Calculated properties

crystal	case	method	remark	result
C_O-H complex near the a-HfO2/a-In3GaZn2O8 interface	at a depth of 2.5 Å in amorphous In3GaZn2O8 from interface 1	HSE06 hybrid DFT	one site in one model; the glass itself may hold the carrier; the passivant doesn't stay bonded at the defect; includes a wider rearrangement of the stack; its depth differs with its charge; this method missed its lab check	(+7/+5) charge transition level above the a-In3GaZn2O8 VBM 2.14 eV
interstitial O near the interface of amorphous Al2O3 on amorphous In3GaZn2O8	1.5 Å into the amorphous Al2O3 from interface 2, bonded to 2 O at charge +2, bonded to 2 Al + 1 Ga at charge -2	HISS	one site in one model; its depth differs with its charge; the same calculation in HSE06 missed its lab check	(+1/0) charge transition level above the a-In3GaZn2O8 VBM 1.35 eV